Crystal  Case  Functional  Remark  Result
methylated amorphous SiO2 with 2.8 × 10¹⁴ Si-CH3/cm² and 1.4 × 10¹⁴ OH/cm² (SiOCH model)  reaction [CH3O3S]* + Ru(tmm)(CO)3 → [CH3O3S]Ru(tmm)(CO)2* + CO (Ru(tmm)(CO)3 = tricarbonyl(trimethylenemethane)ruthenium) at a full inhibitor layer of methanesulfonic acid (bound by MeSO3H + OH* → CH3SO3* + H2O; 0.7 per nm²), 1.45 nm² cell, gas at 10 Pa  transition-state theory on r2SCAN+rVV10  not checked against measurements; an unconfirmed saddle; one patch of a glass that a learned potential made; the slab may have a lower form; with estimated vibrations  log10(net TOF / s⁻¹) at 150 °C, without competing reactions -18.8; log10(net TOF / s⁻¹) at 250 °C, without competing reactions -15.3; log10(net TOF / s⁻¹) at 350 °C, without competing reactions -12.9
a-Si3N4 surface bearing 4.3 NH2 groups and 4.3 NH groups per nm²  reaction Mo(CO)6 → Mo(CO)5* + CO at a full inhibitor layer of butanoic acid (bound by nPrCOOH + NH2* → C4H7O2* + NH3; 4.3 per nm²), less one molecule per cell,, 1.16 nm² cell, gas at 10 Pa  transition-state theory on ωB97M-V//r2SCAN+rVV10  not checked against measurements; an unconfirmed saddle; its edge-sharing tetrahedra may be unusually reactive; one patch of a glass that a learned potential made; the separated products may be too high; the slab has a lower form; with estimated vibrations  log10(net TOF / s⁻¹) at 150 °C, without competing reactions -12.6; log10(net TOF / s⁻¹) at 250 °C, without competing reactions -10.3; log10(net TOF / s⁻¹) at 350 °C, without competing reactions -8.7
clean W(110)  reaction MoOF4 → MoOF3* + F* at a full inhibitor layer of acetylacetone (enol) (bound by Hacac → C5H7O2* + ½ H2; 2.7 per nm²), 1.48 nm² cell, gas at 10 Pa  transition-state theory on r2SCAN+rVV10  not checked against measurements; other bonds change too; the adsorbed precursor is ionized, so this holds only at about one per cell; the product can fall back, so it assumes a further step that takes 1 s; with estimated vibrations  log10(net TOF / s⁻¹) at 250 °C, without competing reactions 4.2; log10(net TOF / s⁻¹) at 400 °C, without competing reactions 4.0; log10(net TOF / s⁻¹) at 550 °C, without competing reactions 1.3